Calculated properties

optB88-vdW//r2SCAN+rVV10 run on amorphous RuO2 film on Ru(0001) bearing 3.8 OH/nm² (model of the native oxide on Ru), aniline adsorbed, lateral cell area: 1.57 nm² (remark: not checked against measurements; its electronic state is in doubt; one patch of a glass that a learned potential made) finished: molecular ΔE_ads (negative for binding) = -1.77 eV
r2SCAN+rVV10 run on bare TiN(100) slab, MoOCl4 adsorbed on a full inhibitor layer of butylphosphonic acid (bound by BuPO3H2 → PC4H10O3* + ½ H2; 5.6 per nm²), lateral cell area: 1.78 nm² (remark: not checked against measurements; the adsorbed precursor is ionized, so this holds only at about one per cell) finished: molecular ΔE_ads (negative for binding) = -1.49 eV
HSE06-D3(BJ)//r2SCAN+rVV10 run on amorphous Si3N4 with 4.3 NH2 and 4.3 NH per nm², tetrakis(dimethylamido)hafnium adsorbed on a full inhibitor layer of CF3COOH (bound by CF3COOH + NH2* → C2O2F3* + NH3; 3.4 per nm²), 1.16 nm² cell (remark: not checked against measurements; one patch of a glass that a learned potential made; the slab has a lower form) finished: molecular ΔE_ads (negative for binding) = -0.59 eV
HSE06-D3(BJ)//r2SCAN+rVV10 run on methylated a-SiO2 (SiOCH model) with 2.8 Si-CH3 and 1.4 OH per nm², BCl3 adsorbed, lateral cell area: 1.45 nm² (remark: not checked against measurements; one patch of a glass that a learned potential made; the slab may have a lower form) finished: molecular ΔE_ads (negative for binding) = -0.52 eV
optB88-vdW//r2SCAN+rVV10 run on Cu(100), with half a layer of Cl in fourfold hollows (c(2×2)), H2 adsorbed, lateral cell area: 1.01 nm² (remark: not checked against measurements) finished: molecular ΔE_ads (negative for binding) = -0.07 eV
r2SCAN+rVV10 run on a-HfO2 (6.7 OH/nm²), hexamethyldisilazane adsorbed, lateral cell area: 1.19 nm² (remark: not checked against measurements; one patch of a glass that a learned potential made) finished: molecular ΔE_ads (negative for binding) = -1.11 eV
r2SCAN+rVV10 run on a-Al2O3 (7.2 OH/nm²), MoCl5 adsorbed on a full inhibitor layer of aniline (bound by aniline + OH* → C6H6N* + H2O; 4.5 per nm²), lateral cell area: 1.11 nm² (remark: not checked against measurements; one patch of a glass that a learned potential made; the slab has a lower form) finished: molecular ΔE_ads (negative for binding) = -0.64 eV
optB88-vdW//r2SCAN+rVV10 run on bare tungsten(110), tetrakis(dimethylamido)molybdenum adsorbed, lateral cell area: 1.13 nm² (remark: not checked against measurements; a lower, reacted state exists; the adsorbed molecule has a nearly broken bond) finished: molecular ΔE_ads (negative for binding) = -4.21 eV
rev-vdW-DF2//r2SCAN+rVV10 run on bare cobalt(0001), tetrakis(dimethylamido)hafnium adsorbed on a full inhibitor layer of 3-hexyne (bound by hexyne → C6H9* + ½ H2; 3.4 per nm²), less one molecule per cell,, lateral cell area: 1.47 nm² (remark: not checked against measurements) finished: molecular ΔE_ads (negative for binding) = -0.71 eV
optB88-vdW//r2SCAN+rVV10 run on bare molybdenum(110), bis(tert-butylimido)bis(dimethylamido)molybdenum adsorbed on a full inhibitor layer of ethanol (bound by EtOH → C2H5O* + ½ H2; 5.9 per nm²), less one molecule per cell,, lateral cell area: 1.54 nm² (remark: not checked against measurements; the reference layer relaxed to a lower form) finished: molecular ΔE_ads (negative for binding) = -0.98 eV
r2SCAN+rVV10 run on bare ruthenium(0001), trichloro(cyclopentadienyl)hafnium adsorbed on a full inhibitor layer of aniline (bound by aniline → C6H6N* + ½ H2; 1.9 per nm²), lateral cell area: 1.57 nm² (remark: not checked against measurements) finished: molecular ΔE_ads (negative for binding) = -2.57 eV
r2SCAN+rVV10 run on bare Pt(111), MoCl5 adsorbed on a full inhibitor layer of aniline (bound by aniline → aniline*; 1.8 per nm²), less one molecule per cell,, 1.67 nm² cell (remark: not checked against measurements) finished: molecular ΔE_ads (negative for binding) = -3.80 eV
ωB97M-V//r2SCAN+rVV10 run on hydroxylated (-111) surface of monoclinic ZrO2, with 4.5 bridging OH groups per nm², tetrakis(dimethylamido)hafnium adsorbed on a full inhibitor layer of acetylacetone (enol) (bound by Hacac + OH* → C5H7O2* + H2O; 3.0 per nm²), lateral cell area: 1.33 nm² (remark: not checked against measurements) finished: molecular ΔE_ads (negative for binding) = -0.69 eV
optB88-vdW//r2SCAN+rVV10 run on a-TiO2 (4.1 OH/nm²), bis(acetylacetonato)dioxomolybdenum adsorbed, lateral cell area: 1.46 nm² (remark: not checked against measurements; a lower, reacted state exists; one patch of a glass that a learned potential made) finished: molecular ΔE_ads (negative for binding) = -1.87 eV
r2SCAN+rVV10 run on bare tetragonal W2N(001), of the β-Mo2N type, MoO2Cl2 adsorbed, lateral cell area: 1.46 nm² (remark: not checked against measurements; the slab has a lower form) finished: molecular ΔE_ads (negative for binding) = -6.95 eV
r2SCAN+rVV10 run on amorphous WO3 with 4.1 OH per nm² (a model of tungsten's native oxide), H2O adsorbed on a full inhibitor layer of acetic acid (bound by AcOH + OH* → C2H3O2* + H2O; 3.4 per nm²), 1.46 nm² cell (remark: this method missed its lab check on layers' densities and losses; one patch of a glass that a learned potential made) finished: molecular ΔE_ads (negative for binding) = -0.92 eV
r2SCAN+rVV10 run on clean p(2×2)-reconstructed Ge(100) surface with asymmetric dimers, SiH2Cl2 adsorbed, lateral cell area: 1.28 nm² finished: molecular ΔE_ads (negative for binding) = -0.51 eV
ωB97M-V//r2SCAN+rVV10 run on H/Si(100)-(2×1) at one H per dimer atom, H2 adsorbed, lateral cell area: 1.18 nm² (remark: not checked against measurements) finished: molecular ΔE_ads (negative for binding) = -0.08 eV
rev-vdW-DF2//r2SCAN+rVV10 run on pristine C54-TiSi2(001), butanal adsorbed, lateral cell area: 1.57 nm² (remark: not checked against measurements; the adsorbed molecule has a nearly broken bond; the slab has a lower form) finished: molecular ΔE_ads (negative for binding) = -2.27 eV